Simulation summary

Compound; Symmetry; System; observed; Theory; Result
CuInTe2; I-42d; -; density 6.1 g/cm³ (chalcopyrite), cohesive energy 2.78 eV per atom (mass spectrometry); r²SCAN+rVV10; "volumetric mass density 6.04 g/cm3; decomposition energy ΔEd (compound minus competing phases) -27 meV/atom; atomization energy per atom 3.28 eV atom⁻¹"
orthorhombic ReAlSi (rhenium aluminum silicide); Imm2, orthorhombic; -; -; r2SCAN meta-GGA; atomic volume 13.4 A^3/atom
monoclinic KHS; P2₁/m, monoclinic; -; -; HSE06 hybrid DFT; theoretical smallest direct band-gap energy Eg,dir 4.52 eV
rhombohedral GaAlO₃ (gallium aluminum oxide); R3m, rhombohedral; temperature: 300, carriers: electrons, doping: 19; -; AMSET in r²SCAN with spin-orbit coupling; "AMSET-calculated electron mobility μe at 300 K 195 cm²/(V s); n-type Seebeck coefficient S (10¹⁹ cm⁻³, 300 K, AMSET) -126 μV/K; maximum n-type power factor at 300 K (AMSET) 3.5 μW/(cm K²)"
GaTaTe4; Cmc21; -; -; HSE06+D3; "volumetric mass density 8.23 g/cm3; decomposition energy ΔEd (compound minus competing phases) 72 meV/atom"
tetragonal Cs₂InTe₂Se₂; P-4m2, tetragonal; -; -; r²SCAN+rVV10, from the optical spectrum; plasma frequency of the Drude term 4.55 eV
hexagonal La₃CuSnO₇ (lanthanum copper tin oxide); P6₃, hexagonal; -; -; r2SCAN meta-GGA; enthalpy of formation -2.76 eV atom⁻¹
rhombohedral Zr₂PTe₂; R-3m, rhombohedral; -; -; r2SCAN meta-GGA; "solar absorptance of a flat surface 58 %; Q_LSP (−ε′/ε″) at 633 nm 0.00; 633 nm reflectivity 37 %; luminous transmittance in daylight (10 nm film) 31 %; reflectance contrast between polarisations at 633 nm 15 points; Ep,mid/Ep,max of the three principal plasma energies 1"